First-principles data

Crystal; Space group; System; Method; Remark; Ionization energy [eV]
Sr2HfSiO6; Fm-3m; (110) surface, 10.9 Å film; r2SCAN meta-GGA; -; 5.3
ordered MgS0.5Se0.5; R3m; (11-20) surface, d_slab = 10.1 Å; DFT (PBE); -; 6.4
ordered In0.5Al0.5Sb; P3m1; (11-20) surface, d_slab = 4.5 Å; DFT (PBEsol); -; 5.2
karrooite (Ti2MgO5); Cmcm; (0 0 1) surface, d_slab = 5.1 Å; DFT (PBEsol); -; 6.2
AlInSc3N5; Imm2; (0 1 0) surface, d_slab = 6.7 Å; vdW-DF; -; 3.9
Mo3SSe3Te2; -; free-standing 2D crystal; DFT (PBEsol); doubtful; 5.3
SnHfS4; P2/m; free-standing 2D crystal, 1-layer slab; DFT-LDA; -; 6.7
Al3In3P3Sb2As; P31m; (10-10) surface, d_slab = 6.3 Å; r2SCAN meta-GGA; -; 5.4
HfTiO4; I-4m2; (100) surface, 5.8 Å film; r2SCAN meta-GGA; -; 6.9
InAs; -; (110)-cut slab, around 9 angstroms thick, outermost arsenic swapped out for phosphorus; DFT (PBE); -; 5.1
SiSn; Cm; (010) surface, 8.4 Å film, hydrogen-capped; r2SCAN meta-GGA; -; 4.7
W2MoS6; -; neutral S vacancy (next to 3 W) in a sheet, 27-atom cell; r2SCAN meta-GGA; -; 5.8